First-principles data

Formula; Space group; Case; Functional; Remark; Result
the product complex of the gas-phase abstraction SiH3N(CH3)2 + F → SiH2N(CH3)2 + HF; -; doublet; PW6B95-D3(BJ)//ωB97X-D3(BJ); not checked against measurements; enthalpy relative to the separated reactants at 298 K -220.4 kJ/mol
SiH3N(CH3)2* → SiH2N(CH3)2* + H*, Ni/Si-terminated NiSi(111), 1.9 acac nm⁻² precoverage; -; 1.54 nm² cell, acac: acetylacetonate; RPBE//rev-vdW-DF2; "an adsorbed state may be short-lived; the saddle has no imaginary mode on a rigid slab; the reactant is unbound in this method, so this means little"; E_a from the adsorbed reactant 0.52 eV
the reaction N2H4* → 2 NH2* on Mo(110) precovered with 1.1 PhMe per nm²; -; 1.75 nm² cell; RPBE//rev-vdW-DF2; the clean surface's cell may differ in width; transition-state destabilization relative to the clean surface, both energies referenced to the gas (positive = less stable) 0.24 eV
amorphous Ga-Zn oxide (Ga:Zn = 1:1); -; Zn atom (bonded to 5 O at 1.98 to 2.25 Å), defect-free, quenched sample 4; LAK on r²SCAN geometries; "such values missed their lab check; a learned potential made the glass"; ⁶⁷Zn quadrupole coupling constant (C_Q) 14.1 MHz
NH2 adsorbed on α-cristobalite SiO2(101) with 4.9 Cl per nm²; -; coverage 0.61 per nm², intact; ωB97M-V//r²SCAN+rVV10; "not checked against measurements; at best metastable, as a reacted form is lower in r2SCAN+rVV10"; E_ad (negative values indicate attraction to the surface) -0.19 eV
amorphous In-Ga-Zn-O (In:Ga:Zn = 1:3:6); -; "O atom (bonded to 1 Ga and 3 Zn; 3.35 Å from the defect) at an O vacancy holding one H (charge +1; as H on metal; the missing O was bonded to 1 Ga and 3 Zn; nearest metals Zn at 1.8 Å, Zn at 1.8 Å, Zn at 2.7 Å, Zn at 2.9 Å and Ga at 2.9 Å)"; r²SCAN; "such values missed their lab check; a learned potential made the glass; includes a lasting rearrangement of the glass; the sign means little, as η is near 1"; "C_Q(¹⁷O) -2.30 MHz; quadrupole asymmetry parameter η 0.93"
H-terminated Ge(110); -; reaction H* + H* → H2(g) (recombinative desorption) at two top atoms that face each other across a trough (Ge-H and Ge-H), 1.36 nm² supercell; RPBE//r²SCAN+rVV10; not checked against measurements; "reaction energy including product desorption 1.26 eV; reaction energy ΔE before by-product desorption, products adsorbed 1.27 eV; energy required to desorb the gaseous product -0.01 eV"
cubic AsGa; F-43m; interstitial Cu at the (110) antiphase boundary, after an in-plane translation from the ideal structure, charge state +1, relative to its most stable bulk site; r²SCAN (VASP); not checked against measurements; "relative energy of the site adjacent to 4 Ga and 2 As atoms at a distance of 0.0 Å from the middle of the fault -0.054 eV; relative energy of the site adjacent to 4 As and 2 Ga atoms at a distance of 0.0 Å from the middle of the fault 0.045 eV; relative energy of the site adjacent to 3 As and 3 Ga atoms at a distance of 1.0 Å from the middle of the fault -0.012 eV; relative energy of the site adjacent to 3 As and 3 Ga atoms at a distance of 1.9 Å from the middle of the fault -0.116 eV; relative energy of the site adjacent to 3 As and 3 Ga atoms at a distance of 2.0 Å from the middle of the fault 0.117 eV; relative energy of the site adjacent to 4 Ga and 3 As atoms at a distance of 2.9 Å from the middle of the fault 0.099 eV"
a-InZnO (In:Zn = 1:2); -; "O atom (bonded to 1 In and 2 Zn; 2.96 Å from the defect) at an O vacancy holding one H (charge +1; as H on metal; the missing O was bonded to 2 In and 2 Zn; nearest metals Zn at 1.9 Å, In at 2.3 Å, Zn at 2.6 Å, In at 2.7 Å and Zn at 3.1 Å)"; r²SCAN; "such values missed their lab check; a learned potential made the glass"; "C_Q(¹⁷O) 3.42 MHz; quadrupole asymmetry parameter η 0.47"
wurtzite Zn0.67Mg0.33O with Si on 4.17% of the cation sites and compensating vacancies on 4.17% of the cation sites; -; stress-free, one quasi-random Zn28Mg16Si2O48 cell, single domain; PBEsol; not checked against measurements; "piezoelectric tensor component e33 1.41 C/m2; piezoelectric tensor component e31 -0.53 C/m2; piezoelectric tensor component e15 -0.42 C/m2; effective e31 of a clamped film -1.29 C/m2"
monoclinic O2Zr; P21/c; N_O-Sr_Zr pair, charge +3, at a 3-fold site of O, C1 symmetry, local vibrational mode: the 2nd highest of 2, an asymmetric O-N-O stretch; PBEsol at r²SCAN's lattice; its lab check passed, but had no case like this; harmonic vibrational frequency 1188 cm^-1
amorphous In-Ga-Zn-O (In:Ga:Zn = 10:1:1); -; In atom (bonded to 5 O at 2.05 to 2.28 Å), quenched structure 5, no defects; r²SCAN with semicore states; "such values missed their lab check, which had only other elements; a learned potential made the glass"; C_Q(¹¹⁵In) 176 MHz
bixbyite (Ia-3) Y2O3 with a hydroxylated (111) face carrying bridging OH at an areal density of 3.1 nm⁻²; -; "F atom (in C2F3O2; bonded to C; one of 2 alike) of the adsorbed product of the step OH* + CF3COOH → O2CCF3* + H2O, surface concentration Γ = 0.52 nm⁻²"; PBEsol ΔSCF on r²SCAN+rVV10 geometries; "not checked against measurements; the product may have lower forms"; F 1s core-level shift (CLS) from the line of F bound to C in gas-phase CF3COOH -1.41 eV
gas-phase reaction NiI2 → NiI + I; -; -; a collision-limit estimate on CCSD(T)//PBE0-D3(BJ) with Lindemann falloff; "not checked against measurements; the program warned about an electronic state; spin-orbit coupling is treated only roughly"; common logarithm of an upper bound to k in s⁻¹ at 300 °C, N2 bath gas at 100 Pa -11.0
one Br atom on free-standing graphene with a four-atom hole (one C and its three neighbours); -; -; HSE06-D3(BJ) on r²SCAN+rVV10 geometries; barely checked against measurements; "adsorption energy at the most favorable site (isolated-atom reference, positive if exothermic) 1.32 eV; adsorption energy referenced to ½ Br2, at the deepest site -0.17 eV; ΔE_trap at the deepest site (relative to a pristine-sheet adatom, negative if trapped) -0.74 eV"
aqueous Si(OSiH3)(OH)2-OSiH3 + H3PO4 reaction (Si–O cleavage, SiO2 cluster model); -; explicit solvation by 6 further H2O, 1 mol dm⁻³ etchant, by an associative mechanism; LC-ωPBE-D3(BJ)/SMD//B3LYP-D4; this method missed its lab check; "ΔG‡ at 25 °C (maximum rise in G from the reactants or any prior minimum) 72.4 kJ/mol; log10 of the Eyring rate constant per bond (s⁻¹) at 25 °C and 1 M etchant 0.1"
isolated Ta adatom at a close-packed step edge of Ir(100); -; -; transition-state theory on PBEsol with r²SCAN+rVV10's prefactor; the same calculation in r2SCAN+rVV10 missed its lab check on barriers; "k_terrace per path for hopping (T = 25 °C) 2.7e-14 s⁻¹; k_terrace per path for hopping (T = 100 °C) 4.4e-09 s⁻¹; k_terrace per path for hopping (T = 250 °C) 0.0038 s⁻¹; k_terrace per path for hopping (T = 400 °C) 7.5 s⁻¹"
regular Hf–O bond near the HfSiO4/Si(001) interface; -; 1.4 Å into the amorphous HfSiO4 from interface 1, the upper (001) face of Si against HfSiO4, total charge 0, reaction: Hf-O + H2O → Hf-OH + H-O; HISS; "one path at one site in one model; the bonds that change differ from those named; not checked against measurements"; "activation energy of the forward reaction 1.65 eV; E_a,rev 0.39 eV; energy change of the reaction (products minus reactants) 1.26 eV"
one HF molecule on suspended graphene containing a double vacancy whose 4 edge atoms are replaced by N; -; at the vdW adsorption minimum; r²SCAN+rVV10; -; "maximum atomic displacement in the sheet 0.07 Å; total spin moment M_s 0.00 μ_B"
Sn_Ga-H complex near the a-HfO2/a-InGaZnO4 interface; -; distance from interface 1 into the amorphous InGaZnO4: 1.2 Å; HSE06; one site in one model; "spin-only total magnetic moment of the supercell, charge state +1 1 μ_B; Hirshfeld spin moment of the Sn atom carrying the most spin, charge state +1 0.39 μ_B"
polar orthorhombic ZrO2 (space group 29) with cation-site In at 6.25% and compensating O vacancies on 1.56% of the O sublattice; -; (111)-oriented film at 0% biaxial strain, single Zr30In2O63 special quasirandom structure; HSE06 on r²SCAN+rVV10 geometries; not checked against measurements; theoretical E_g (counting any defect levels) 4.96 eV
adlayer of acac on Al/Cu-terminated η2-CuAl(001) (axes b < c < a); -; 1.23 nm² cell, acac: acetylacetonate; rev-vdW-DF2; -; "Φ at 3.2 adsorbates per nm² 2.55 eV; average QTAIM (Bader) charge per adsorbate at 3.2 nm⁻² -1.14 e; Φ at 4.1 adsorbates per nm² 2.52 eV; average QTAIM (Bader) charge per adsorbate at 4.1 nm⁻² -1.18 e"
Mo in place of Si at the WSi2(110) (tetragonal) / TiN(111) (Ti-terminated) coincidence interface; -; lowest-energy site, one solute atom per 0.71 nm², 4:9 surface unit cell match, twist angle 0.2°, TiN strain 1.2% and 0.4%; r²SCAN; an idealized interface, with no sites tried inside the TiN; "solute-to-nearest-Si distance for the Mo solute 2.60 Å; solute-to-nearest-W distance for the Mo solute 2.61 Å; solute-to-nearest-Ti distance for the Mo solute 2.65 Å; solute-to-nearest-N distance for the Mo solute 3.36 Å; Bader charge of the Mo solute -0.11 e; m_Hirshfeld of the Mo solute 0.00 μ_B"
a-InZnO (In:Zn = 1:3); -; O atom (bonded to 2 In and 2 Zn at 1.92 to 2.28 Å), quenched structure 6, no defects; LAK on r²SCAN geometries; "such values missed their lab check; a learned potential made the glass"; C_Q(¹⁷O) -2.37 MHz
O vacancy with 2 neighboring O replaced by 2 N, near the a-SiO2/a-InGaZnO4 interface; -; distance from interface 1 into the amorphous InGaZnO4: 0.8 Å; HSE06; "one site in one model; one charge is only metastable; involves a charge at which two N have bonded as N2 or its anion; includes a wider rearrangement of the stack; an unsure charge correction; this method missed its lab check"; +5/+4 trap level above the valence band edge of amorphous InGaZnO4 2.85 eV
PtAl2; Fm-3m; -; PBEsol + non-self-consistent spin-orbit coupling on rescaled r²SCAN geometries; not checked against measurements; area-normalized bulk ballistic conductance G_bal/A along [011] at room temperature 0.857 ×10¹⁵ S/m²
an interstitial O2 molecule in amorphous In-Zn oxide (In:Zn = 1:1); -; mean over sites beside voids, Fermi level at the conduction band minimum, against O2 gas; r²SCAN; "a learned potential made the glass; not checked against measurements, and a related check on crystals missed; without dispersion"; energy of formation for charge state 0 0.86 eV
B1 PbS; -; F_S center; HSE06; -; "nearest-neighbour F–Pb distance, charge state +1 2.57 Å; Δr(F) from the lattice site, q = +1 0.72 Å"
NH3-mediated W–O bond hydrolysis in WO2(OH)–OWO2OH (WO3 cluster model) in water; -; 3 additional explicit water molecules, 1 M etchant, hydrolysis; B3LYP-D4/C-PCM; "this method missed its lab check; the vibrations don't confirm a saddle; the metal has fewer neighbors than in many solids, so may react far more easily than its film; the metal may hold too few waters; ωB97M-V's barriers on metals are below measured ones; forms with a further bridge, which can be much lower, were left out"; G(top) − G(bottom) at 25 °C for the two points that set the ωB97M-V barrier 58.4 kJ/mol
HfSiO4; I41/amd; P on Si's site next to P on Si's site, charge +1, spin 1/2, about C1 symmetry, nucleus: Si with 4 O at 1.62 to 1.63 Å, 5.51 Å from the atom with the most spin; HSE06; this charge is never the stable one; N↑ − N↓ in the atom's Voronoi cell 0.001 electrons
AlN, layered hexagonal, buckling suppressed by constraint, cation-site dopants Li (2.08%) and Ti (4.17%); -; fully relaxed, single Al45Ti2LiN48 SQS; r²SCAN+rVV10; -; "average effective coordination number of Al 4.7; mean interatomic distance from Al to its bonded neighbors 1.945 Å; average effective coordination number of Ti 4.7; mean interatomic distance from Ti to its bonded neighbors 1.970 Å; average effective coordination number of Li 4.8; mean interatomic distance from Li to its bonded neighbors 2.068 Å"
hexagonal NbSi2; P6222; free-standing (10-10) slab, 1.62 nm thick,, 23 atomic planes, both surfaces truncated at the Si plane 0.66 Å above the next Si plane; RPBE on rescaled r²SCAN geometries; not checked against measurements; "E − E_bulk per atom (0 K, μ of excess atoms set to that of diamond-cubic Si) 0.197 eV/atom; surface energy per nominal area at 0 K (excess atoms referenced to diamond-cubic Si) 1.72 J m-2"